First-principles data

With rev-vdW-DF2, we obtain for the band of the antisymmetric Si-F stretch of F bonded to Mo and Si (one mode per cell) at the reacting site before the step F* + SiF3* → SiF4 (earlier: SiF4 dissociates at its bond to F) on bare Mo(110) (1.1 nm² cell) (remark: not checked against measurements) an infrared intensity (per cell, field normal to the surface) of 4.2 km/mol.

Calculations on the band of the antisymmetric C-H stretch of CH3 bonded to Al (2 modes per cell) at the reacting site before the step Cl* + AlMe2* → AlMe2Cl (earlier: AlMe2Cl monomer dissociates at its bond to Cl) on clean Ir(111) (1.0 nm² cell) with r2SCAN+rVV10 (remark: not checked against measurements) yield an infrared intensity (per cell, field normal to the surface) of 0.3 km/mol.

Calculations on the band of the symmetric C-H stretch of CH2 bonded to C and Zn (one mode per cell) at the reacting site before the step O-H* + O-ZnEt* → (O)2Zn* + C2H6 (earlier: ZnEt2 binds at O-H and loses Et as C2H6) on amorphous InGaZnO₄ with a surface OH density of 6.9 nm⁻² (1.2 nm² cell) with r2SCAN+rVV10 (remark: not checked against measurements; one small patch, and a learned potential made the glass) yield an infrared intensity (per cell, field normal to the surface) of 11 km/mol.

Calculations on the band of the rock of CH3 bonded to N (mixed with the antisymmetric N-C stretch of CH3 bonded to N; the 3rd highest in wavenumber of 3 such; 6 modes per cell) at the reacting site after the step Ge-H* + Hf(NMe2)4 → Ge-Hf(NMe2)3* + HNMe2 on fully H-covered Ge(111) surface (one terminal H per first-layer Ge) (1.2 nm² cell) with r2SCAN+rVV10 (remark: not checked against measurements; the product may have lower forms) yield an infrared intensity (per cell, field normal to the surface) of 0.8 km/mol.

Calculations on the band of the antisymmetric Si-Cl stretch of Cl bonded to Si (mixed with the skeletal bend at Si bonded to C, two Cl and O; one mode per cell) at the reacting site after the step O-H* + Si(nPr)Cl3 → O-Si(nPr)Cl2* + HCl on α-cristobalite SiO2(101) with 4.9 single silanols per nm² (1.6 nm² cell) with r2SCAN+rVV10 (remark: not checked against measurements; the product may have lower forms) yield an infrared intensity (per cell, field normal to the surface) of 5.3 km/mol.

Calculations on the band of the antisymmetric C-H stretch of CH3 bonded to Si (2 modes per cell) at the reacting site after the step SiHMe3 → SiMe3* + H* on clean Ru(0001) (1.0 nm² cell) with PBEsol (remark: not checked against measurements; the product may have lower forms) yield an infrared intensity (per cell, field normal to the surface) of 1.7 km/mol.

With r2SCAN+rVV10, we obtain for the band of the C-C stretch of CH3 bonded to C (the lower in wavenumber of 2 such; 2 modes per cell) at the reacting site after the step Si-H* + Ir(acac)3 → Si-Ir(acac)2* + Hacac on Si(100)-(2×1) with the dangling bond of each dimer atom saturated by H (1.2 nm² cell) (remark: not checked against measurements; the product may have lower forms) an infrared intensity (per cell, field normal to the surface) of 0.5 km/mol.

With PBEsol, we obtain for the band of the bend of NH bonded to two Si (the 3rd highest in wavenumber of 3 such; one mode per cell) at the reacting site after the step N-HfCl3* + NH3 → N-HfCl2(NH2)* + HCl (earlier: HfCl4 binds at N-H and loses Cl as HCl) on β-Si₃N₄(0001) with surface densities of 6.0 nm⁻² for NH₂ and 6.0 nm⁻² for NH (1.5 nm² cell) (remark: not checked against measurements; the product may have lower forms; less sure, as it couples to atoms that were held; rough, from few k-points) an infrared intensity (per cell, summed over both in-plane directions) of 230 km/mol.

With PBEsol, we obtain for the band of the C-H stretch of CH3 bonded to N (the higher in wavenumber of 2 such; one mode per cell) at the reacting site after the step SiMe3(NMe2) → SiMe3* + NMe2* on bare InP(110) (1.5 nm² cell) (remark: not checked against measurements; the product may have lower forms; rough, from few k-points) an infrared intensity (per cell, summed over both in-plane directions) of 6.0 km/mol.

With PBEsol, we obtain for the band of the antisymmetric La-O stretch of O bonded to Hf and three La (mixed with the Hf-O stretch of OH bonded to Hf and two La; skeletal bend at La bonded to eight O; one mode per cell) at the reacting site before the step O-HfCl3* + H2O → O-HfCl2(OH)* + HCl (earlier: HfCl4 binds at O-H and loses Cl as HCl) on hydroxylated hexagonal La2O3(0001), with 10.0 OH per nm² (1.2 nm² cell) (remark: not checked against measurements; one of several forms of this termination; rough, from few k-points) an infrared intensity (per cell, summed over both in-plane directions) of 47 km/mol.

With r2SCAN+rVV10, we obtain for the band of the rock of CH3 bonded to N (the 2nd highest in wavenumber of 3 such; one mode per cell) at the reacting site after the step SiMe3(NMe2) → SiMe3* + NMe2* on clean Cu(111) (0.9 nm² cell) (remark: not checked against measurements; the product may have lower forms) an infrared intensity (per cell, field normal to the surface) of 0.0 km/mol.

With rev-vdW-DF2, we obtain for the band of the antisymmetric Al-C stretch of CH3 bonded to Al (one mode per cell) at the reacting site after the step O-SiMe3* + AlMe3 → O-AlMe2* + SiMe4 (earlier: SiMe3(NMe2) binds at O-H and loses NMe2 as HNMe2) on hydroxyl-terminated α-Al₂O₃(0001) (15.3 μ-OH/nm²) (1.4 nm² cell) (remark: not checked against measurements; the product may have lower forms; less sure, as it couples to atoms that were held) an infrared intensity (per cell, field normal to the surface) of 0.5 km/mol.